Computed values

r2SCAN+rVV10 predicts that Sn2SbSe6 (C2/m, No. 12) has an exfoliation energy per unit area of 18.1 meV Å⁻², a per-atom exfoliation energy of 77 meV atom⁻¹, a N(EF) of the monolayer of 0.20 per eV per atom, a monolayer WF of 5.54 eV and a vertical distance between the top and bottom atoms of a layer of 3.24 angstrom. r2SCAN+rVV10 gives Ba2Hg (I4/mmm) an exfoliation energy per unit area of 40.8 meV Å⁻², a per-atom exfoliation energy of 238 meV atom⁻¹, a N(EF) of the monolayer of 0.72 per eV per atom, a monolayer WF of 2.96 eV and a vertical distance between the top and bottom atoms of a layer of 3.88 angstrom. r2SCAN+rVV10 predicts that SnIrTe4 (C2/m, No. 12) has an exfoliation energy per unit area of 27.6 meV Å⁻², a per-atom exfoliation energy of 136 meV atom⁻¹, an exfoliation energy without layer relaxation of 35.8 meV Å⁻², an exfoliation energy from a more stable stacking of 30.9 meV Å⁻² and a N(EF) of the monolayer of 0.35 per eV per atom. r2SCAN+rVV10 predicts that PbI2 (R-3m) has an exfoliation energy per unit area of 11.3 meV Å⁻², a per-atom exfoliation energy of 68 meV atom⁻¹ and an exfoliation energy from a more stable stacking of 11.4 meV Å⁻². r2SCAN+rVV10 gives LiSrSeI (R-3m, No. 166) an exfoliation energy per unit area of 11.2 meV Å⁻², a per-atom exfoliation energy of 24 meV atom⁻¹ and an exfoliation energy from a more stable stacking of 11.4 meV Å⁻². r2SCAN+rVV10 gives C6H6CaCl2N2O (Pc, No. 7) an exfoliation energy per unit area of 30.0 meV Å⁻², a per-atom exfoliation energy of 48 meV atom⁻¹, a monolayer ionization potential of 5.83 eV and a depth of the monolayer conduction band minimum below the vacuum level of 2.59 eV. r2SCAN+rVV10 gives NiIrSe4 (P2/m, No. 10) an exfoliation energy per unit area of 40.8 meV Å⁻², a per-atom exfoliation energy of 155 meV atom⁻¹, a N(EF) of the monolayer of 0.45 per eV per atom, a monolayer WF of 5.44 eV and a vertical distance between the top and bottom atoms of a layer of 2.72 angstrom. r2SCAN+rVV10 gives Ag2WS4 (P-42m) an exfoliation energy per unit area of 14.7 meV Å⁻², a per-atom exfoliation energy of 72 meV atom⁻¹ and an exfoliation energy from a more stable stacking of 18.8 meV Å⁻². r2SCAN+rVV10 gives Na2HfBr6 (P-31m, No. 162) an exfoliation energy per unit area of 9.6 meV Å⁻², a per-atom exfoliation energy of 46 meV atom⁻¹ and an exfoliation energy from a more stable stacking of 10.3 meV Å⁻². r2SCAN+rVV10 predicts that Sr2TeAt2 (P-3m1, No. 164) has an exfoliation energy per unit area of 11.1 meV Å⁻², a per-atom exfoliation energy of 44 meV atom⁻¹ and an exfoliation energy from a more stable stacking of 11.3 meV Å⁻². r2SCAN+U+rVV10 predicts that InVI4 (C2/m, No. 12) has an exfoliation energy per unit area of 12.9 meV Å⁻², a per-atom exfoliation energy of 68 meV atom⁻¹, a N(EF) of the monolayer of 0.23 per eV per atom, a monolayer band overlap of 0.54 eV and a monolayer WF of 4.76 eV. r2SCAN+rVV10 gives YVS4 (P-1, No. 2) an exfoliation energy per unit area of 15.3 meV Å⁻², a per-atom exfoliation energy of 55 meV atom⁻¹, a monolayer ionization potential of 6.94 eV and a depth of the monolayer conduction band minimum below the vacuum level of 5.32 eV. r2SCAN+rVV10 gives Zr2NbS6 (C2/m, No. 12) an exfoliation energy per unit area of 20.3 meV Å⁻², a per-atom exfoliation energy of 75 meV atom⁻¹, an exfoliation energy from a more stable stacking of 20.6 meV Å⁻², a N(EF) of the monolayer of 0.33 per eV per atom and a monolayer WF of 5.51 eV. r2SCAN+rVV10 predicts that In2Te3 (P-3m1, No. 164) has an exfoliation energy per unit area of 17.2 meV Å⁻², a per-atom exfoliation energy of 54 meV atom⁻¹, an exfoliation energy from a more stable stacking of 21.5 meV Å⁻², a N(EF) of the monolayer of 0.30 per eV per atom and a monolayer WF of 5.63 eV. r2SCAN+rVV10 gives CsH4I3 (C2/m, No. 12) an exfoliation energy per unit area of 8.5 meV Å⁻², a per-atom exfoliation energy of 33 meV atom⁻¹, a monolayer ionization potential of 6.59 eV and a depth of the monolayer conduction band minimum below the vacuum level of 4.22 eV. r2SCAN+rVV10 predicts that PtS2O6F2 (P-3, No. 147) has an exfoliation energy per unit area of 12.3 meV Å⁻², a per-atom exfoliation energy of 24 meV atom⁻¹ and an exfoliation energy from a more stable stacking of 12.6 meV Å⁻². r2SCAN+rVV10 predicts that PtSe2 (P-3m1, No. 164) has an exfoliation energy per unit area of 22.1 meV Å⁻², a per-atom exfoliation energy of 89 meV atom⁻¹ and a monolayer ionization potential of 5.96 eV. r2SCAN+rVV10 predicts that AuTa2S6 (C2/m, No. 12) has an exfoliation energy per unit area of 22.0 meV Å⁻², a per-atom exfoliation energy of 74 meV atom⁻¹, a N(EF) of the monolayer of 0.22 per eV per atom, a monolayer WF of 5.27 eV and a vertical distance between the top and bottom atoms of a layer of 3.69 angstrom. r2SCAN+rVV10 gives GaSeCl (Pmn2_1, No. 31) an exfoliation energy per unit area of 13.3 meV Å⁻², a per-atom exfoliation energy of 46 meV atom⁻¹, a monolayer ionization potential of 7.63 eV, a depth of the monolayer conduction band minimum below the vacuum level of 4.23 eV and a vertical distance between the top and bottom atoms of a layer of 5.32 angstrom. r2SCAN+rVV10 gives SnSeS (Pmn2_1, No. 31) an exfoliation energy per unit area of 16.4 meV Å⁻², a per-atom exfoliation energy of 66 meV atom⁻¹ and a monolayer ionization potential of 6.49 eV. r2SCAN+rVV10 predicts that GeSb2Se4 (R-3m, No. 166) has an exfoliation energy per unit area of 19.6 meV Å⁻², a per-atom exfoliation energy of 39 meV atom⁻¹ and a monolayer ionization potential of 5.44 eV. r2SCAN+rVV10 predicts that CaCu2F12 (P-4m2) has an exfoliation energy per unit area of 10.6 meV Å⁻², a per-atom exfoliation energy of 23 meV atom⁻¹, an exfoliation energy without layer relaxation of 13.2 meV Å⁻², a monolayer ionization potential of 10.98 eV and a depth of the monolayer conduction band minimum below the vacuum level of 10.07 eV. r2SCAN+rVV10 gives BaBi2O4 (R-3m, No. 166) an exfoliation energy per unit area of 19.9 meV Å⁻², a per-atom exfoliation energy of 40 meV atom⁻¹ and a monolayer ionization potential of 4.77 eV. r2SCAN+rVV10 gives WTe2 (Pmn21) an exfoliation energy per unit area of 20.8 meV Å⁻², a per-atom exfoliation energy of 76 meV atom⁻¹, a N(EF) of the monolayer of 0.13 per eV per atom, a monolayer band overlap of 0.06 eV and a monolayer WF of 4.63 eV. r2SCAN+rVV10 predicts that InGaGeF6 (P3m1, No. 156) has an exfoliation energy per unit area of 12.7 meV Å⁻², a per-atom exfoliation energy of 38 meV atom⁻¹, an exfoliation energy without layer relaxation of 18.4 meV Å⁻² and a work function difference ΔΦ between the two faces of the monolayer of 1.20 eV. r2SCAN+U+rVV10 gives MgCo5MnO12 (P1) an exfoliation energy per unit area of 25.2 meV Å⁻², a per-atom exfoliation energy of 27 meV atom⁻¹, a work function difference ΔΦ between the two faces of the monolayer of 0.22 eV, a net magnetisation M of the isolated layer of 2 μB per formula unit and a vertical distance between the top and bottom atoms of a layer of 6.74 angstrom. r2SCAN+rVV10 gives C5H9LiO2 (P2_1/c, No. 14) an exfoliation energy per unit area of 9.9 meV Å⁻², a per-atom exfoliation energy of 6 meV atom⁻¹, a monolayer ionization potential of 6.38 eV, a depth of the monolayer conduction band minimum below the vacuum level of 0.66 eV and a vertical distance between the top and bottom atoms of a layer of 13.43 angstrom. r2SCAN+rVV10 gives GeS (Pnma, No. 62) an exfoliation energy per unit area of 29.5 meV Å⁻², a per-atom exfoliation energy of 118 meV atom⁻¹, a monolayer ionization potential of 5.33 eV, a depth of the monolayer conduction band minimum below the vacuum level of 3.35 eV and a vertical distance between the top and bottom atoms of a layer of 2.60 angstrom. r2SCAN+rVV10 predicts that MnSbSe4 (P2/m, No. 10) has an exfoliation energy per unit area of 20.4 meV Å⁻², a per-atom exfoliation energy of 82 meV atom⁻¹, a N(EF) of the monolayer of 0.44 per eV per atom, a monolayer WF of 5.32 eV and a net magnetisation M of the isolated layer of 2.75 μB per formula unit. r2SCAN+rVV10 gives NiCoMnSe3 (P2_1/m, No. 11) an exfoliation energy per unit area of 23.2 meV Å⁻², a per-atom exfoliation energy of 73 meV atom⁻¹, a N(EF) of the monolayer of 0.34 per eV per atom, a monolayer WF of 5.12 eV and a net magnetisation M of the isolated layer of 0.38 μB per formula unit. r2SCAN+rVV10 predicts that LaHI2 (R3m, No. 160) has an exfoliation energy per unit area of 13.6 meV Å⁻², a per-atom exfoliation energy of 52 meV atom⁻¹ and a monolayer ionization potential of 6.78 eV. r2SCAN+rVV10 predicts that C8H5CuN7O2 (P-1, No. 2) has an exfoliation energy per unit area of 15.9 meV Å⁻², a per-atom exfoliation energy of 26 meV atom⁻¹, a monolayer ionization potential of 5.65 eV and a depth of the monolayer conduction band minimum below the vacuum level of 4.22 eV.